DFT results

[DFT (PBEsol)] ordered Zr0.5Ti0.5O2 (001) surface (space group P2/c), 12.7 Å thick film: surface energy per unit area = 1.09 J m-2
[DFT (PBE)] MnTe2Zn (10-10) surface (space group P-3m1), 7.1 Å thick film: density of states N(E) averaged over approximately EF ± 0.2 eV = 0.395 states/eV per atom, spin polarisation near the Fermi level = -14.93 %, largest single-site spin moment (m_max) = 4.157 μ_B
[DFT (PBEsol)] C2SiTi (space group P3m1), substitutional indium impurity at the titanium site (site 2 of 3), 1 in every 9 substituted: energy of substitution = 3.37 eV
[HSE06@PBE] Al2Ga2InN5 (space group Cm), neutral aluminum-site vacancy (site 2 of 2), simulation box of 30 atoms: theoretical largest energy gap near the Fermi level = 0.979 eV, theoretical electronic gap between occupied and empty levels = 0.884 eV, net μ_spin per cell = 3 μ_B, largest single-site spin moment (m_max) = 0.258 μ_B